Calculated properties

orthorhombic WP2 (021)/cubic TiN (100), coincidence cell 2 by r²SCAN+rVV10 → interfacial work of separation 1.69 J/m^2, d_min (film–substrate) 2.52 Å, contact potential Vc 2.41 eV
R-3m RbNdS2(0001) on P-3m1 MgI2(0001) by r²SCAN+rVV10 → interfacial work of separation 0.150 J/m^2, d_min (film–substrate) 3.87 Å, interface dipole -0.498 eV